DFT results

CoCp2 adsorbed on Ru(0001), with a quarter layer of O in hcp hollows (2×2) (intact molecule, surface coverage 0.99 nm^-2) was studied in r2SCAN+rVV10, where its shortest bond from adsorbate C to surface Ru equals 2.23 Å, its shortest bond from adsorbate H to surface Ru equals 1.82 Å, its largest change in C-H bond length on adsorption equals 0.106 Å, its largest change in Co-C bond length on adsorption equals -0.097 Å and its largest change in C-C bond length on adsorption equals 0.029 Å.